Simulation summary

| Crystal | Space group | System | Functional | Carbon-13 contact hyperfine coupling [MHz] | b(¹³C) (where A∥ = a + 2b) [MHz] | Spin-up minus spin-down electron count in the atom's Voronoi cell [electrons] |
|---|---|---|---|---|---|---|
| diamond (C) | - | Mg–vacancy pair, charge -2, spin 1, about D3d symmetry, nucleus: C with 4 C at 1.50 to 1.55 Å, 1.5 Å from the atom with the most spin, mean of 12 alike | DD-PBE0 on HSE06 geometries | -3.26 | 0.68 | 0.005 |
| 4H-SiC | P63mc, hexagonal | vanadium substitutional on Si, 4H polytype, charge -1, spin 1, on the quasi-cubic site of Si, about C3v symmetry, nucleus: C with 3 Si at 1.84 to 1.85 Å and 1 V at 2.03 Å, 2.03 Å from the atom with the most spin, mean of 3 alike | PBEsol on HSE06 geometries | -10.9 | 0.30 | 0.010 |